BaFe₂P₂O₈ in R3̄, Sn-for-P substitution, Sn doping level: 25%
functional: MS-B86bl
remark: doubtful: the moment doesn't fit the electron count, so bands are partly filled on this k-mesh
net spin moment of the cell: 14.72 μB
largest spin moment on one atom: 3.899 μB

RaAg₂SiSe₄ in I222
functional: PET-MAD-S 1.6 (machine-learned potential)
remark: doubtful: it relaxed to a cell whose proportions differ from the given one's by over 8%
shear modulus (Hill average): 14.66 GPa
Young's modulus (Hill average): 39.46 GPa
Poisson's ratio (Hill average): 0.346
longitudinal speed of sound in a polycrystal: 3.249 km/s
transverse speed of sound in a polycrystal: 1.576 km/s
elastic Debye temperature: 174.4 K

Cd₂SSe in P1̄, neutral Cd vacancy (next to 2 S and 4 Se), 36-atom supercell, referenced to the pure elements
functional: DFT-PBEsol
formation energy: 2.0 eV

La₄Ni₃PdZn₂ in Cm
functional: DFT-HSE06
calculated band gap: 0.0 eV

Ga6AlAs6Sb in R3m
functional: DFT-PBEsol
lattice constant a: 4.051 Å
lattice constant c: 69.47 Å

Ta2Co5NiAl4 in I4/mmm
functional: N12
calculated band gap: 0.0 eV

ReOF₂, freestanding sheet
functional: BEEF-vdW
work function: 7.5 eV

VPd2Cu in Cmmm
functional: LDA (VWN)
density of states within about 0.4 eV of the Fermi level: 0.877 states/eV per atom